Computed values

r2SCAN run on Mg2GeSiN4 (space group Pmn21) finished: average volume per atom = 11 Å3/atom
DD-r2SCANH with spin-orbit coupling run on In4SnO7 (space group Pmn21) finished: difference between the lowest direct and fundamental band gaps (E_dir − Eg) in DD-r2SCANH = 0.66 eV